Calculated properties

triclinic Au2BaSiO3Se (space group P1)
functional: r2SCAN+D3(BJ)-ATM
remark: doubtful: it includes the strain energy of another functional's geometry
formation energy from the elements: -1.6 eV per atom